First-principles data

RPBE//r2SCAN+rVV10 predicts that the reaction HfCl4 → HfCl3* + Cl* (dissociative adsorption) on bare hexagonal La2O3(0001) (1.20 nm² cell) (remark: not checked against measurements) has an adsorption energy before reaction (negative if bound) of -0.97 eV, an E_rxn (product vs. separated reactants) of -0.68 eV and an E_rxn at the most stable site found (product vs. separated reactants) of -1.12 eV.
rev-vdW-DF2 gives transfer of PF3 from adsorbed Ni(PF3) to the Ni/Si-terminated NiSi(111) surface, leaving Ni* (remark: this method puts whole depositions too far uphill) a reaction energy E_rxn, non-interacting separate adsorbates of 0.82 eV.
ωB97M(2)//PBE0-D3(BJ) gives the gas-phase reaction cyclo[CH(SiI3)CHCHCHCH] → cyclo[CHCHCHCHCHI] + SiI2 (remark: not checked against measurements) a ΔH_298K of reaction of 281.3 kJ/mol.
r2SCAN+rVV10 gives the etch step *MoBr2 + *Br → MoBr3(g) (the Mo is an adatom, and takes Br from the terrace) on Br-covered Mo(110) (3.6 Br atoms per nm² on the terrace) (1.12 nm² cell) (remark: not checked against measurements) an E_rxn to the adsorbed product (lowest-energy configuration found) of 0.34 eV.
rev-vdW-DF2 gives Pt(111) with adsorbed C2H2 (remark: this method missed its lab check) an E_ads (negative if bound) of -2.70 eV and a formation energy referenced to gas-phase CH4 and H2 of 1.80 eV.
r2SCAN+rVV10 gives a surface In atom (bonded to 5 O, and to O of the adsorbate; 1.2 Å below the adsorbate-free surface's top heavy atom) beside the adsorbed product of the step O-ZrCl3* + H2O → O-ZrCl2(OH)* + HCl (earlier: ZrCl4 binds at O-H and loses Cl as HCl) on amorphous InGaZnO4 surface at a coverage of 6.9 OH per nm² (coverage 0.86 per nm²) (remark: one small patch, and a learned potential made the glass; the surface is metastable, as it has a lower form; the product may have lower forms) a minimum In–O bond length of 2.07 Å, a length of the longest indium–oxygen bond of 2.31 Å and an indium–oxygen bond distance to the adsorbate of 2.19 Å.
r2SCAN+rVV10 predicts that a parallel bilayer of SnS2 on HfS2 in AbC CaB stacking (sites lettered from the bottom, anions in capitals, strained to a common lattice) (remark: not checked against measurements) has a stacking energy relative to AbC AbC of 71.90 meV per unit cell, a van der Waals gap (distance between facing atomic planes) of 3.667 Å and a potential step ΔV (upper minus lower vacuum) of 76.5 mV.
ωB97X-D3(BJ) gives the metathesis reaction Al(CH3)2Cl + AlH3 → AlH(CH3)2 + AlH2Cl in the gas phase a length of the first reactant's aluminum–chlorine bond undergoing reaction of 2.11 Å, a Mayer bond index for the Al-Cl bond that reacts in the first reactant of 1.14, a Hirshfeld charge of Al in the first reactant of 0.58 e, a length of the aluminum–hydrogen bond that reacts in the second reactant of 1.59 Å, a Mayer bond index for the Al-H bond that reacts in the second reactant of 0.95 and an Al Hirshfeld charge (reactant 2) of 0.49 e.
scalar-relativistic r2SCAN gives a two-atom system of uncharged Sb and Re in free space (lowest electronic state found) an energy of the highest occupied orbital at an internuclear distance of 0.4 Å of -5.39 eV, an energy of the highest occupied orbital at an internuclear distance of 0.45 Å of -5.15 eV, an energy of the highest occupied orbital at an internuclear distance of 0.5 Å of -5.09 eV, an energy of the highest occupied orbital at an internuclear distance of 0.6 Å of -5.55 eV, an energy of the highest occupied orbital at an internuclear distance of 0.7 Å of -5.18 eV and an energy of the highest occupied orbital at an internuclear distance of 0.8 Å of -5.14 eV.
transition-state theory on optB88-vdW//r2SCAN+rVV10 gives the reaction FC6H4NH2 → C6H5FN* + H* (by N-H scission, opening one of the surface's Si-O bonds) on a-SiO2 with a surface OH coverage of 4.1 per nm² (1.45 nm² cell, gas at 10 Pa) (remark: r2SCAN+rVV10 missed its lab check on sticking probabilities; one patch of a glass that a learned potential made; the product can fall back, so it assumes a further step that takes 1 s; the slab has a lower form; with estimated vibrations) a log10 of the site-normalised net rate (s⁻¹) at 150 °C, parallel reactions not considered of -9.1, a log10 of the site-normalised net rate (s⁻¹) at 250 °C, parallel reactions not considered of -9.2, a log10 of the site-normalised net rate (s⁻¹) at 350 °C, parallel reactions not considered of -10.0 and a log10 of the site-normalised net rate (s⁻¹) at 450 °C, parallel reactions not considered of -10.7.
r2SCAN-D4/SMD//B3LYP-D4 predicts that the reaction of Ti(OH)3–OTi(OH)3 (model compound for TiO2) with HF and the H3O⁺ ion that cleaves the Ti–O linkage in water (3 further explicit waters, etchant at 1 mol/L, its parts already together, a path on which the metal first binds the new group) (remark: this method missed its lab check; includes the metal's uptake of water; the metal may hold too few waters; forms with a further bridge, which can be much lower, were left out) has a ΔGPC relative to isolated reactants (T = 25 °C) of -22.8 kJ/mol.
r2SCAN+rVV10 predicts that the reaction [C4H9S]* + Hf(NEtMe)4 → NEtMe* + [C4H9S]Hf(NEtMe)3 (Hf(NEtMe)4 = tetrakis(ethylmethylamido)hafnium) at a full inhibitor layer of butanethiol (bound by BuSH + OH* → C4H9S* + H2O; 3.3 per nm²) on a-HfO2 with a surface OH coverage of 6.7 per nm² (1.19 nm² cell) (remark: not checked against measurements; one patch of a glass that a learned potential made) has a reaction energy with the products still adsorbed, referenced to the separated reactants of -0.46 eV and an overall reaction energy, separated reactants to separated products of 0.13 eV.
rev-vdW-DF2 gives the reaction MoBr* → Mo* + Br* on Si-terminated tetragonal MoSi2(112) precovered with 12.1 O per nm² (1.24 nm² cell) (remark: this method missed its lab check on clean surfaces' barriers; the surface itself rearranges; the layer rearranges into a higher form than its reference, and a lower one may exist; the layer has a lower arrangement that the search missed; may include a further rebuilding of the surface) an energy barrier for the surface reaction from the adsorbed initial state of 0.22 eV.
ωB97M-V/SMD//B3LYP-D4 predicts that the reaction of Si(OH)F2–OSi(OH)3 (model compound for SiO2) with HF and the H3O⁺ ion that cleaves the Si–O linkage in water (3 further explicit waters, etchant at 1 mol/L, its parts already together, associative path) (remark: this method missed its lab check) has a free energy of the pre-reaction complex with respect to the isolated reactants at 25 °C of 20.7 kJ/mol, a Gibbs free energy change at 25 °C from the separated reactants to transition state 1 (Si-F bond-forming step) of 36.2 kJ/mol, a ΔG for forming the first intermediate, an adduct, from the separate reactants at 25 °C of 15.4 kJ/mol, a ΔG(separated reactants → TS2) at 25 °C (H transfer) of 34.2 kJ/mol, a relative free energy at 25 °C of the adduct formed as the second intermediate, with the sum of the isolated reactants set to zero of 32.3 kJ/mol and a free energy at 25 °C of the third activated complex (cleavage of the Si-O bond) with the separated reactants taken as zero of 36.5 kJ/mol.
RPBE//rev-vdW-DF2 predicts that CH2CH_ads → C2H2_ads + H_ads on silicon-terminated Mo3Si(110) has an energy barrier for the surface reaction from the adsorbed initial state of 0.82 eV.
r2SCAN+rVV10 gives sphalerite-type GaN with Zn and Si occupying 12.5% and 12.5% of the cation sublattice, respectively (stress-free, one quasi-random Ga36Zn6Si6N48 cell) (remark: not checked against measurements) an energy difference from the wurtzite phase, E − E_wurtzite of -28.1 meV per formula unit.
B2GP-PLYP-D3(BJ)//ωB97X-D3(BJ) predicts that the gas-phase ion-pair formation e⁻ + CHF3 → CHF2⁺ + F⁻ + e⁻ (remark: not checked against measurements) has a thermochemical threshold at 0 K of 10.67 eV.
r2SCAN-D4//ωB97X-D3(BJ) gives the gas-phase ion-pair formation e⁻ + ZrCl2(NH2) → ZrCl(NH2)⁺ + Cl⁻ + e⁻ (remark: not checked against measurements) a thermochemical threshold at 0 K of 8.39 eV.
transition-state theory on HSE06-D3(BJ)//r2SCAN+rVV10 predicts that the reaction Si2H6(g) → SiH3* + SiH3* (dissociative adsorption) at the two atoms of one dimer (bare Si and bare Si) on 2×1-reconstructed Si(001), otherwise H-terminated (2.36 nm² cell) (remark: r2SCAN+rVV10 missed its lab check on barriers) has a log10 k (s⁻¹) for barrier crossing from the adsorbed state, 800 °C of 10.4 and a log10 k (s⁻¹) for barrier crossing from the adsorbed state, 1000 °C of 10.8.
optB88-vdW//r2SCAN+rVV10 predicts that the reaction HfCp2Cl2 → C10H9Cl2Hf* + H* (by C-H scission; HfCp2Cl2 = dichlorobis(cyclopentadienyl)hafnium) at a full inhibitor layer of (dimethylamino)trimethylsilane (bound by SiMe3(NMe2) → SiC5H14N* + ½ H2; 2.0 per nm²) on bare W(110) surface (1.48 nm² cell) (remark: not checked against measurements; the inhibitors move aside, over an unknown barrier; the top may be a constrained point on the way into the layer) has a transition-state level, with the zero of energy at the separated reactants of -0.19 eV and a ΔETS, inhibited minus uninhibited surface, each at its best site of 1.35 eV.
r2SCAN-D4//ωB97X-D3(BJ) predicts that the gas-phase dissociation HfCl3(OSiMe3) → HfCl2(OSiMe3) + Cl (remark: not checked against measurements) has a BDE(0 K) of 5.31 eV.
harmonic transition-state theory on optB88-vdW//rev-vdW-DF2 gives CH3C(CH2)NCCH3_ads → CH3C(CH)NCCH3_ads + H_ads on silicon-terminated CoSi2(111) (remark: the same calculation in rev-vdW-DF2 missed its lab check on barriers) a log10 of the forward rate constant in s⁻¹ at 200 °C of 7.4, a log10 of the forward rate constant in s⁻¹ at 300 °C of 8.1, a log10 of the forward rate constant in s⁻¹ at 400 °C of 8.6 and a base-10 logarithm of the per-site reverse rate constant in s⁻¹ at 300 °C and unit coverages of 8.0.
LAK on r2SCAN geometries gives a Ga atom (with a share of the trapped electrons; neighbours O at 1.87, 1.90 and 1.93 Å; nearest metal Ga at 2.46 Å; 1.66 Å from the defect) at an O vacancy (charge 0; the missing O was bonded to 3 Ga; nearest metals Ga at 1.7 Å, Ga at 1.9 Å, Ga at 3.1 Å, Ga at 3.2 Å and Ga at 3.7 Å) in Ga2O3 (amorphous) (remark: such values missed their lab check; a learned potential made the glass; includes a lasting rearrangement of the glass; the sign means little, as η is near 1) a C_Q (e²qQ/h) of ⁷¹Ga of 14.4 MHz and an electric field gradient asymmetry parameter of 0.92.
rev-vdW-DF2 predicts that the reaction CH3C(O)NC* → CH3CO* + CN* on Ir(111) (remark: this method missed its lab check) has an energy barrier for the surface reaction from the adsorbed initial state of 1.06 eV.
B2GP-PLYP-D3(BJ)//ωB97X-D3(BJ) gives the gas-phase dissociative electron attachment e⁻ + Si(O)MeF → SiOF⁻ + CH3 (remark: not checked against measurements) a thermochemical threshold at 0 K of 0.85 eV.
ωB97M-V/SMD//B3LYP-D4 predicts that solution-phase Ge(GeH3)2F-H (in H2O) (before any attack on the bond shown by the dash) has a Wiberg bond index of the Ge–H bond to the leaving group of 0.94, an IAO net charge q(Ge) of the central atom of 0.63 e, an IAO charge q(H) of the leaving atom of -0.09 e, an energy of the highest occupied molecular orbital of -9.342 eV and a LUMO energy level (E_LUMO, potentially a diffuse state) of 1.012 eV.
r2SCAN+rVV10 gives rutile TiO2 with 2 Ti replaced by Sc and 1 oxygen vacancy in a supercell of 8 formula units (lowest arrangement found, (101) film clamped to the lattice of IrO2, space group P1, the ideal rutile cell's axes) (remark: not checked against measurements) a length of lattice vector a of 4.637 Å, a lattice parameter b of 4.477 Å, a lattice parameter c of 3.077 Å, a volume per f.u. of 31.87 Å³ and a maximum lattice angle deviation from 90° of 3.3 °.
HSE06 ΔSCF on r2SCAN+rVV10 geometries predicts that an Al atom (bonded to 3 N) of gaseous tris(dimethylamido)aluminium (Al(NMe2)3) (isolated molecule) (remark: its lab check passed, but lacked some of these elements) has an Al 2p3/2 binding energy shift relative to Al bonded to 3 Cl in gas-phase AlCl3 of -3.95 eV.
PBE0-D3(BJ) gives the gas-phase reaction Cu(NMe2) → Cu + NMe2 a Cu-N internuclear distance to the outgoing ligand in the undissociated reactant of 1.811 Å, a total bond order to the leaving ligand (Wiberg-Mayer analysis) of 0.78, a reciprocal of the compliance constant of the bond that breaks of 249 N/m, a Σq_Bader over the atoms of the leaving ligand, reactant state of -0.42 e and an electronic dissociation energy with fragments kept at their geometries in the reactant of 176 kJ/mol.
r2SCAN+rVV10 predicts that wurtzite AlN with Nd on 8.33% of the cation sites (stress-free, one quasi-random Al44Nd4N48 cell, single domain) (remark: not checked against measurements) has an elastic stiffness coefficient c11 (Voigt notation) of 346 GPa, an elastic stiffness coefficient c12 (Voigt notation) of 138 GPa, an elastic stiffness coefficient c13 (Voigt notation) of 111 GPa, an elastic stiffness coefficient c33 (Voigt notation) of 339 GPa and an elastic stiffness coefficient c44 (Voigt notation) of 102 GPa.
r2SCAN+rVV10 predicts that polar o-HfO2 with 18.8% of the cations replaced by Ce (stress-free, one quasi-random Hf26Ce6O64 cell) (remark: not checked against measurements) has a Hill-averaged bulk modulus of 219 GPa and a Hill-averaged shear modulus of 102 GPa.
transition-state theory on ωB97M-V//r2SCAN+rVV10 gives the reaction SiH2CH3* → SiH* + CH4(g) (elimination from an adsorbed fragment; the group's CH3 leaves with one of its own H atoms) at two bonded surface atoms (Ge-SiH2CH3 and Ge-H) on Si(110) surface with all other surface sites capped by H (1.25 nm² cell) (remark: not checked against measurements) a log10[k(400 °C)/s⁻¹], starting from the first state of the path of -8.3, a log10[k(600 °C)/s⁻¹], starting from the first state of the path of -3.2, a log10[k(800 °C)/s⁻¹], starting from the first state of the path of -0.1 and a log10[k(1000 °C)/s⁻¹], starting from the first state of the path of 2.1.